Simulation summary

MACE-MPA-0+D3(BJ) (machine-learned potential) run on In2BiGaS6 (space group Cm) finished: maximum zone-centre phonon frequency ω_max of the modelled cell = 333.8 cm⁻¹